Task: estimate the LAK on r²SCAN geometries result for MgZnO2, Pmc2₁ phase, with 12.5% of Mg replaced by Ce (2.6 × 10^21 cm^-3) (ordered alloy, periodic array of neutral dopants, at the undoped r2SCAN lattice, no spin-orbit coupling) (remark: not checked against measurements).
Answer: shift of the valence band edge on doping (aligned at the host's cores) -0.105 eV, spectral weight kept by the valence band edge 87 %, share of the valence band edge on Ce 0.4 %, spin splitting of the valence band edge (minority minus majority) 0.002 eV, shift of the conduction band edge on doping (aligned at the host's cores) 0.023 eV and spectral weight kept by the conduction band edge 88 %

Q: What does r²SCAN molecular dynamics give for the recoil ejection of AlF from the surface of AlN(0001), with NH2 on three in four of the top Al atoms and NH3 on the rest, then modified (NH2 replaced by F: 1.0 per nm²) (kick along the outward normal to the group AlF as a whole, which has 3 Al-N bonds to the surface and whose Al lies 2.52 Å below the highest atom, 1.00 nm² cell at 0 K, one trajectory after a recoil of 15.69 eV, the departing fragment being the kicked atoms with any ligands that hung on them, less any that have broken away) (remark: may be off, as the trajectory didn't conserve energy well)?
A: The rise of the departing fragment (at 6.7 fs) is 0.53 Å, the rise of the departing fragment (at 13.72 fs) is 1.04 Å, the rise of the departing fragment (at 21.63 fs) is 1.51 Å, the rise of the departing fragment (at 33.61 fs) is 2.05 Å, the rise of the departing fragment (at 48.61 fs) is 2.54 Å and the rise of the departing fragment (at 66.61 fs) is 3.02 Å.

Task: estimate the optB88-vdW//rev-vdW-DF2 result for Ru(acac)3 adsorbed on Ru(0001) precovered with 15.7 Si per nm² (1.59 nm² cell, acac: acetylacetonate) (remark: the same calculation in rev-vdW-DF2 missed its lab check on clean surfaces; the search may have missed a lower arrangement of the layer).
Answer: adsorption energy (negative if bound) -1.40 eV

Task: estimate the r²SCAN+rVV10 on rev-vdW-DF2 geometries result for an ordered monolayer of C6H6O (R-OH → RO* + ½ H2, R = phenyl) on clean RuAl(110) surface (remark: not checked against measurements; r2SCAN+rVV10's magnetism here may be an artefact; a small difference, which magnifies errors; at one density or more, a ring has leant over, and binds through its carbons).
Answer: reaction energy per added molecule (on going from 3.19 to 3.99 per nm², negative if favourable) -1.0 eV